Computed values

Within DFT-r2SCAN, Rh5Zr4Ca (space group P4/mmm) is found to have a reflectance (450 nm) of 38 %, a reflectance (550 nm) of 39 %, a reflectance (633 nm) of 48 % and a reflectance (650 nm) of 50 %.
Within DFT-r2SCAN, SnPtTi6 (space group Pm-3) is found to have a reflectance (450 nm) of 49 %, a reflectance (550 nm) of 56 %, a reflectance (633 nm) of 66 % and a reflectance (650 nm) of 68 %.
Within DFT-r2SCAN, Ga3AgCa3Si2 (space group P-62m) is found to have a reflectance (450 nm) of 59 %, a reflectance (550 nm) of 64 %, a reflectance (633 nm) of 59 % and a reflectance (650 nm) of 56 %.
Within DFT-r2SCAN, SrMnGe3 (space group P63/mmc) is found to have a reflectance (450 nm) of 54 %, a reflectance (550 nm) of 57 %, a reflectance (633 nm) of 55 % and a reflectance (650 nm) of 56 %.